{"compound": "Tl₂UTe₂O₈", "space_group": "P1̄, triclinic", "method": "DFT-r2SCAN", "calculated min. direct gap (incl. SOC) [eV]": 1.84}
{"compound": "Na₃TlCl₆", "space_group": "P3̄1c, trigonal", "method": "r²SCAN+rVV10", "calculated min. direct gap (incl. SOC) [eV]": 2.98}